Simulation summary

Formula & System & Method & Remark & Result \\
\hline
amorphous InGaZnO$_4$ with a low mass density of 5.24 g cm⁻³ & O atom (bonded to 3 In and 1 Ga at 1.83 to 2.61 Å), quenched structure 8, no defects & r2SCAN with semicore states & such values missed their lab check; a learned potential made the glass & ¹⁷O QCC (C_Q) -2.67 MHz \\
non-crystalline In–Ga–Zn oxide with [In]:[Ga]:[Zn] = 1:2:1 & O atom (bonded to 1 In and 2 Ga; 3.41 Å from the defect) at an O vacancy holding one H (charge -1; as H on metal; the missing O was bonded to 1 In, 2 Ga and 1 Zn; nearest metals Zn at 1.8 Å, In at 2.2 Å, Ga at 2.4 Å, Ga at 3.1 Å and Zn at 3.4 Å) & r2SCAN meta-GGA & such values missed their lab check; a learned potential made the glass; it may ionize in a larger cell; metals trap two of the electrons, and in HSE06 such forms are almost never as stable as charge +1 & ¹⁷O QCC (C_Q) 5.11 MHz; asymmetry parameter η of the electric field gradient tensor 0.47 \\
non-crystalline In–Ga–Zn oxide with [In]:[Ga]:[Zn] = 1:1:4 & O atom (bonded to 4 Zn; 3.74 Å from the defect) at an O vacancy (charge +2; the missing O was bonded to 2 Ga and 1 Zn; nearest metals Zn at 2.6 Å, Ga at 3.0 Å, Zn at 3.1 Å, Ga at 3.1 Å and In at 3.1 Å) & HSE06 on r2SCAN geometries & such values missed their lab check; a learned potential made the glass; includes a lasting rearrangement of the glass & ¹⁷O QCC (C_Q) 1.60 MHz \\
amorphous indium-gallium oxide (3:1 In:Ga) & O atom (bonded to 3 In and 1 Ga at 2.00 to 2.18 Å), quenched structure 1, no defects & r2SCAN with semicore states & such values missed their lab check; a learned potential made the glass & ¹⁷O QCC (C_Q) -1.63 MHz \\
non-crystalline In–Ga–Zn oxide with [In]:[Ga]:[Zn] = 4:1:1 & O atom (bonded to 2 In and 1 Ga; 3.42 Å from the defect) at an O vacancy (charge 0; the missing O was bonded to 2 In and 2 Ga; nearest metals Ga at 1.5 Å, Ga at 1.7 Å, In at 2.3 Å, In at 2.4 Å and Ga at 3.4 Å) & r2SCAN meta-GGA & such values missed their lab check; a learned potential made the glass; the structure isn't a minimum in HSE06 & ¹⁷O QCC (C_Q) 3.91 MHz; asymmetry parameter η of the electric field gradient tensor 0.28 \\
non-crystalline In–Ga–Zn oxide with [In]:[Ga]:[Zn] = 1:1:2 & O atom (bonded to 2 In and 2 Zn; 2.94 Å from the defect) at an O vacancy holding two H (charge 0; as two H on metals; the missing O was bonded to 1 In, 1 Ga and 2 Zn; nearest metals In at 1.9 Å, Zn at 2.4 Å, Zn at 2.4 Å, Ga at 2.7 Å and Zn at 3.4 Å) & HSE06 on r2SCAN geometries & such values missed their lab check; a learned potential made the glass; includes a lasting rearrangement of the glass; the sign means little, as η is near 1 & ¹⁷O QCC (C_Q) 1.18 MHz \\
non-crystalline In–Ga–Zn oxide with [In]:[Ga]:[Zn] = 5:1:3 & O atom (bonded to 3 In and 1 Zn at 2.01 to 2.25 Å), quenched structure 1, no defects & r2SCAN with semicore states & such values missed their lab check; a learned potential made the glass; the sign means little, as η is near 1 & ¹⁷O QCC (C_Q) 1.83 MHz \\
non-crystalline In–Ga–Zn oxide with [In]:[Ga]:[Zn] = 5:1:6 & O atom (bonded to 2 In, 1 Ga and 1 Zn; 2.89 Å from the defect) at an O vacancy holding two H (charge +2; as one H on metal and a hydroxyl; the missing O was bonded to 1 In, 1 Ga and 1 Zn; nearest metals Zn at 1.7 Å, Ga at 2.0 Å, In at 2.8 Å, Zn at 3.3 Å and Zn at 3.3 Å) & r2SCAN meta-GGA & such values missed their lab check; a learned potential made the glass & ¹⁷O QCC (C_Q) 3.24 MHz; asymmetry parameter η of the electric field gradient tensor 0.73 \\